Ti(NH2)Br2* dissociation into TiBr2* and NH2* on the N/Ti-terminated TiN(100) surface by rev-vdW-DF2 (remark: this method missed its lab check) → forward activation barrier from the adsorbed reactant 1.36 eV
ring-opening step cyclo[C(CHC)CHCHCHCH]* -> CHCHCHCHCCHC* on the Ru(10-11) surface by optB88-vdW//rev-vdW-DF2 (remark: the same calculation in rev-vdW-DF2 missed its lab check) → forward activation barrier from the adsorbed reactant 0.90 eV